DFT results

[rVV10] Ge4SSe3 in P21, no. 4, I_Se center (site 1 of 3), substituted fraction x = 1/12: substitution energy E_sub = 0.5 eV